DFT results

[HSE06 ΔSCF on r2SCAN+rVV10 geometries] bare Si0.5Ge0.5(100), with buckled dimers (p(2×2)), surface Si atom (bonded to Si and 2 Ge, and to Cl and Ti of the adsorbate; 0.7 Å below the adsorbate-free surface's top heavy atom) beside reacted TiCl4 (split into Cl3Ti (on Ge and Si) and Cl (on Si)), coverage 0.82 per nm² (remark: its lab check passed, but had no case like this; one random arrangement of the alloy; other products may be lower): E_B(Si 2p3/2) (adsorbate-free surface E_vac = 0, calibrated to one experimental line) = 105.15 eV, binding energy offset of the silicon 2p3/2 photoemission peak from the substrate's own peak = 0.92 eV
[RPBE at r2SCAN's lattice] 3C-SiC (F-43m), O on C's site next to P on Si's site, 3C polytype, charge +1, C3v symmetry, atom: the defect's O, with 3 Si as neighbours: largest wavenumber from the one-atom partial Hessian (rest of the lattice frozen) = 502 1/cm
[r2SCAN+rVV10 on rev-vdW-DF2 geometries] bare Ru(10-10) substrate, ordered monolayer of the carboxylic acid C5H10O2 (R-COOH → RCOO* + ½ H2, R = butyl), 4.36 molecules per nm², 1 per cell (remark: this kind of calculation missed its lab check; such changes were mostly too negative): change in work function after coating (Δφ) = -1.44 eV
[PBEsol on HSE06 geometries] monoclinic hafnium(IV) oxide (P2_1/c), Si–Sc defect pair (Si_Hf–Sc_Hf), charge -2, spin 1/2, about C1 symmetry: summed spin population Σρ(Hf) = 0.07 electrons, summed spin population Σρ(O) = 0.36 electrons, summed spin population Σρ(Sc) = 0.00 electrons, summed spin population Σρ(Si) = 0.56 electrons
[r2SCAN with a full core hole] amorphous In-Ga mixed oxide with a molar In-to-Ga ratio of 1:2, O atom (neighbours Ga at 1.78 Å (which has 4 O), Ga at 1.79 Å (4 O); 3.12 Å from the defect) at an O vacancy (charge +2; the missing O was bonded to 2 In and 1 Ga; nearest metals In at 2.2 Å, In at 2.3 Å, Ga at 2.8 Å, Ga at 3.3 Å and Ga at 3.5 Å) (remark: such values missed their lab check; a learned potential made the glass; includes a lasting rearrangement of the glass): shift in the O K-edge absorption threshold with respect to the same atom without the defect = -1.54 eV, defect-induced shift of the same atom's O K-edge absorption centroid = -0.35 eV
[HSE06] an N vacancy near the interface of Si3N4 on the polar faces of Al0.25Ga0.75N, 1.5 Å into the amorphous Si3N4 from interface 1, the metal face, (0001), of Al0.25Ga0.75N against Si3N4, at a site bonded to 1 Ga + 2 Si (remark: one site in one model; the defect moves or rebonds away from this site): total spin magnetization in charge state 0 = 1 Bohr magnetons, closest Si–Si distance across the vacancy at charge 0 = 2.44 Å, highest Hirshfeld atomic spin density, on Ga, q = 0 = 0.38 Bohr magnetons
[HSE06 on r2SCAN geometries] amorphous In-Ga mixed oxide with a molar In-to-Ga ratio of 1:1, In atom (neighbours O at 2.03, 2.14, 2.17, 2.21 and 2.61 Å; H at 1.85 Å; nearest metal In at 3.20 Å; 1.85 Å from the defect) at an O vacancy holding two H (charge 0; as two H on metals; the missing O was bonded to 3 Ga; nearest metals Ga at 1.6 Å, Ga at 2.1 Å, Ga at 2.4 Å, In at 3.3 Å and Ga at 3.4 Å) (remark: such values missed their lab check, which had only other elements; a learned potential made the glass; includes a lasting rearrangement of the glass): nuclear quadrupole interaction constant C_Q(¹¹⁵In) = -278 MHz, electric field gradient asymmetry parameter = 0.46
[r2SCAN with HSE06 band edges] ordered Ga0.25Al0.75P (P-43m), B at the Al position (B_Al), an ordered alloy: only thermodynamically stable charge state = 0.00 e
[LAK on r2SCAN geometries] cadmium-doped silicon (Fd-3m) with a substitutional dopant concentration of 7.7×10²⁰ cm⁻³ (1.56 at.%), periodic array of neutral dopants, at the undoped r2SCAN lattice, no spin-orbit coupling (remark: not checked against measurements; its carriers are neither clearly free nor bound; the valence band edge is ill-defined): theoretical mean energy of the in-gap dopant band (minority spin, VBM = 0) = 0.41 eV, theoretical offset from the valence band maximum to the lower edge of the minority-spin in-gap dopant band = 0.26 eV, theoretical energy above E_v of the top of the minority-spin impurity band in the band gap = 0.62 eV, fractional occupancy of the in-gap impurity band in the minority-spin channel = 7 %, percentage cadmium character of the dopant-induced in-gap band in the minority spin channel = 20 %, projection of the spin-down (minority) in-gap impurity band onto the atoms adjacent to Cd = 32 %
[TASK] V_Ga near the interface of Al2O3 with the As-terminated (001) face of In0.5Ga0.5As, 2.4 Å into the In0.5Ga0.5As from interface 1, the upper As-terminated (001) face of In0.5Ga0.5As against Al2O3, at a site bonded to 4 As (remark: one site in one model; includes a wider rearrangement of the stack; the carrier is trapped on other atoms nearby; not converged with the cell's size; a lower state of another sort isn't counted; the same calculation in HSE06 missed its lab check): effective Hubbard correlation energy U of the defect at charge -1 = 1.45 eV
[GGA-PBEsol] an α-In2Se3-type monolayer of In2SSe2 (Se-In-S-In-Se from the bottom), in a form that is polar, but stacked as AbBaC, on its own relaxed lattice (remark: not checked against measurements): energy relative to the polar phase = 9.95 meV per 5-atom cell
[r2SCAN molecular dynamics] clean MgO(100), one impact of a neutral 35 eV Ar atom, incident along the normal, aimed at a point 0.1 Å from the middle of the widest gap between the top atoms, on a line that passes 1.40 Å from O at the top and 1.45 Å from Mg at the top, slab at 0 K, depths below the host's highest atom, negative above it (remark: the total energy wasn't well conserved; one trajectory, not a mean): kinetic energy (KE) of the bombarding particle after 30.1 fs = 7.86 eV, kinetic energy (KE) of the bombarding particle after 44.3 fs = 2.62 eV, kinetic energy (KE) of the bombarding particle after 125 fs = 2.32 eV, kinetic energy (KE) of the bombarding particle after 152.3 fs = 6.22 eV, kinetic energy (KE) of the bombarding particle after 186 fs = 7.28 eV, kinetic energy (KE) of the bombarding particle after 207.9 fs = 7.30 eV
[r²SCAN] boron monoarsenide (F-43m), Ge substituting for As at the B core of a 30° Shockley partial, Burgers vector 1/6⟨112⟩, line along ⟨110⟩, glide plane (111), core structure: glide set, with its core atoms paired along the line, one defect per 13.5 Å of line (remark: this method missed its lab check in Si; includes the potential of a charged line, which depends on the cell): defect–dislocation interaction energy, attraction counted as positive, Fermi energy 0.11 eV above the valence band edge = 0.05 eV, defect–dislocation interaction energy, attraction counted as positive, Fermi energy 0.7 eV above the valence band edge = -0.05 eV
[PBE0-D3(BJ)/SMD//B3LYP-D4] aqueous-phase scission of the germanium–oxygen bond in Ge(OGeH3)(OH)2-OGeH3 (a molecular model for GeO2) by the HF2⁻ ion, 3 further explicit waters, etchant at 1 mol/L, associative path (remark: this method missed its lab check; the change with temperature is unreliable): log₁₀(k_TST/s⁻¹) per bond (80 °C, [etchant] = 1 M) = 5.8
[r2SCAN on HSE06 geometries] gallium mononitride, Os at the Ga position (Os_Ga), charge +3, spin 1, about C3v symmetry, nucleus: Ga with 4 N at 1.94 to 1.96 Å, 4.55 Å from the atom with the most spin, mean of 3 alike: Voronoi spin population of the atom = 0.001 electrons
[r2SCAN-D4/SMD//B3LYP-D4] cleavage of the Ge–H bond in the GeH(SiH3)2–H cluster model of SiGe by NH2O⁻ in aqueous solution, 3 further explicit waters, etchant at 1 mol/L, direct path with no adduct (remark: this method missed its lab check; the change with temperature is unreliable; ωB97M-V's barriers for Ge and SiGe are far above those from measured etch rates): log₁₀(k_TST/s⁻¹) per bond (80 °C, [etchant] = 1 M) = -5.2